mBEEF predicts that Ni substituting for Al (6-fold site) in Al2SiO5 (Pnnm) (1 in 8) has a total spin magnetic moment of the cell of 1 μB and a maximum spin magnetic moment on a single atom of 0.889 μB. r2SCAN+D3(BJ) gives Ru substituting for Nb (Ru_{Nb}) in fergusonite lanthanum orthoniobate (1 out of 4) a total spin magnetic moment of the cell of 1 μB and a maximum spin magnetic moment on a single atom of 0.543 μB. AM05 gives a neutral F vacancy (V_{F}) in trigonal BaMnZnF₆ (P312) (cell size N_atoms = 27) a total spin magnetic moment of the cell of 14 μB and a maximum spin magnetic moment on a single atom of 4.598 μB. mBEEF predicts that Ni substituting for Al (Ni_{Al}) in tetragonal LiCd₂AlSe₄ (I-4) (1 out of 5) has a total spin magnetic moment of the cell of 3 μB and a maximum spin magnetic moment on a single atom of 1.520 μB. r2SCAN+D3(BJ) predicts that a neutral N vacancy (site 1 of 3) in VS2N3Br2 (P-1) (32-atom cell) has a total spin magnetic moment of the cell of 1 μB and a maximum spin magnetic moment on a single atom of 0.756 μB. DFT-LDA predicts that a neutral O vacancy (V_{O}) (site 1 of 3) in monoclinic nickel(II) diselenite (C2/c) (cell size N_atoms = 32) has a total spin magnetic moment of the cell of 0.000 μB and a maximum spin magnetic moment on a single atom of 1.525 μB. PBEsol+SOC predicts that neutral antisite Ta on the La sublattice (Ta_{La}) in orthorhombic LaTa₃O₉ (Pnma) (cell size N_atoms = 52) (remark: doubtful: the moment doesn't fit the electron count, so bands are partly filled on this k-mesh) has a total spin magnetic moment of the cell of 1.017 μB, a maximum spin magnetic moment on a single atom of 0.633 μB and a magnitude of the largest atomic orbital magnetic moment of 0.327 μB. HSEsol predicts that In substituting for Si in Mg2SiO4 (Fddd) (1 in 4) has a total spin magnetic moment of the cell of 1 μB. r2SCAN meta-GGA predicts that S substituting for F (3-fold site) in KCd2F5 (Immm) (1 in 20) has a total spin magnetic moment of the cell of 1 μB and a maximum spin magnetic moment on a single atom of 0.606 μB. SCAN+rVV10 gives Ag substituting for Sr (Ag_{Sr}) in tetragonal strontium hafnium oxide (1 out of 6) a total spin magnetic moment of the cell of 1 μB and a maximum spin magnetic moment on a single atom of 0.158 μB. r2SCAN meta-GGA predicts that Ag substituting for Zn (Ag_{Zn}) (site 2 of 2) in tetragonal Mg₄Zn₃O₇ (I4/mmm) (x_Ag = 6.67%) has a total spin magnetic moment of the cell of 1 μB and a maximum spin magnetic moment on a single atom of 0.412 μB. DFT (PBEsol) predicts that P substituting for Te (P_{Te}) (site 4 of 4) in trigonal HgZn₇S₄Te₄ (P3m1) (1 out of 12) (remark: doubtful) has a total spin magnetic moment of the cell of 0.251 μB and a maximum spin magnetic moment on a single atom of 0.036 μB. DFT-LDA gives As substituting for Se (As_{Se}) (next to 3 Pt) in trigonal HfPtS₂Se₂ (P3m1) (1 out of 8) (remark: doubtful) a total spin magnetic moment of the cell of 0.217 μB and a maximum spin magnetic moment on a single atom of 0.059 μB. r2SCAN meta-GGA predicts that P substituting for S (P_{S}) in triclinic K₂MoO₃S (P-1) (1 out of 4) has a total spin magnetic moment of the cell of 1 μB and a maximum spin magnetic moment on a single atom of 0.431 μB. mTASK predicts that a neutral Al vacancy (V_{Al}) (site 5 of 6) in monoclinic ScGaAl₆N₈ (Pm) (cell size N_atoms = 32) has a total spin magnetic moment of the cell of 3 μB and a maximum spin magnetic moment on a single atom of 0.605 μB. DFT (PBEsol) gives Al substituting for Sn (Al_{Sn}) in hexagonal RbSnBi (P6₃mc) (1 out of 8) (remark: doubtful: the moment doesn't fit the electron count, so bands are partly filled on this k-mesh) a total spin magnetic moment of the cell of 0.778 μB and a maximum spin magnetic moment on a single atom of 0.157 μB. TASK predicts that N substituting for O (N_{O}) (site 3 of 3) in monoclinic Y₂ZrO₅ (C2/c) (1 out of 20) has a total spin magnetic moment of the cell of 1 μB and a maximum spin magnetic moment on a single atom of 0.606 μB. AM05 predicts that Cd substituting for Au in Au3NbTe4 (P-43m) (1 in 12) (remark: doubtful: the moment doesn't fit the electron count, so bands are partly filled on this k-mesh) has a total spin magnetic moment of the cell of 0.748 μB and a maximum spin magnetic moment on a single atom of 0.274 μB. r2SCAN meta-GGA gives neutral interstitial N (Nᵢ) in hexagonal PtNi₆Ge (P-6m2) (cell size N_atoms = 24) (remark: doubtful) a total spin magnetic moment of the cell of 7.011 μB. r2SCAN meta-GGA gives a neutral Cu vacancy (V_{Cu}) (site 2 of 2) in monoclinic Cu₂In₂SiS₆ (Cc) (cell size N_atoms = 44) a total spin magnetic moment of the cell of 0.999 μB and a maximum spin magnetic moment on a single atom of 0.191 μB. DFT-LDA predicts that Pb substituting for Bi (Pb_{Bi}) in monoclinic BiTeO₃I (P2₁/c) (1 out of 4) (remark: doubtful) has a total spin magnetic moment of the cell of 0.426 μB and a maximum spin magnetic moment on a single atom of 0.097 μB. r2SCAN+rVV10 gives neutral antisite Co on the S sublattice (Co_{S}) in orthorhombic cobalt phosphosulphide (Pmn2₁) (cell size N_atoms = 24) a total spin magnetic moment of the cell of 3 μB and a maximum spin magnetic moment on a single atom of 2.086 μB. r2SCAN+rVV10 gives Zn substituting for In (Zn_{In}) in trigonal BaInCrF₆ (P3m1) (1 out of 6) a total spin magnetic moment of the cell of 19 μB and a maximum spin magnetic moment on a single atom of 2.536 μB. DFT (PBEsol) predicts that Co substituting for Si (Co_{Si}) in SrSi2-type barium silicide (1 out of 32) (remark: doubtful: the moment doesn't fit the electron count, so bands are partly filled on this k-mesh) has a total spin magnetic moment of the cell of 0.505 μB and a maximum spin magnetic moment on a single atom of 0.195 μB. HSE06 hybrid DFT gives Co substituting for Al (Co_{Al}) in chalcopyrite silver aluminum ditelluride (1 out of 8) a total spin magnetic moment of the cell of 2 μB and a maximum spin magnetic moment on a single atom of 2.367 μB. r2SCAN meta-GGA predicts that Mg substituting for Nb (Mg_{Nb}) in trigonal Ba₃SrNb₂O₉ (P-3m1) (1 out of 4) has a total spin magnetic moment of the cell of 3.001 μB and a maximum spin magnetic moment on a single atom of 0.797 μB. r2SCAN+SOC gives neutral antisite Fe on the P sublattice (Fe_{P}) in cubic ThFe₄P₁₂ (Im-3) (cell size N_atoms = 34) a total spin magnetic moment of the cell of 1.001 μB, a maximum spin magnetic moment on a single atom of 1.673 μB and a magnitude of the largest atomic orbital magnetic moment of 0.034 μB. r2SCAN meta-GGA gives Pb substituting for Al (Pb_{Al}) in monoclinic Al₂B₅N₇ (C2) (1 out of 6) a total spin magnetic moment of the cell of 1 μB and a maximum spin magnetic moment on a single atom of 0.171 μB. HSE06 hybrid DFT predicts that H substituting for O in delafossite YCuO2 (R-3m) (1 in 14) (remark: doubtful) has a total spin magnetic moment of the cell of 0.250 μB and a maximum spin magnetic moment on a single atom of 0.016 μB. TASK gives Sn substituting for P (Sn_{P}) (site 1 of 2) in rhombohedral Cu₃P₂O₈ (R3) (1 out of 4) (remark: not the ground state) a total spin magnetic moment of the cell of 3 μB and a maximum spin magnetic moment on a single atom of 0.654 μB. r2SCAN meta-GGA gives Pb substituting for Co in Co (Fm-3m) (1 in 27) (remark: doubtful) a total spin magnetic moment of the cell of 45.99 μB. AK13 gives Y substituting for Sr (Y_{Sr}) in cubic perovskite strontium metasilicate (1 out of 8) (remark: doubtful) a total spin magnetic moment of the cell of 0.408 μB and a maximum spin magnetic moment on a single atom of 0.042 μB.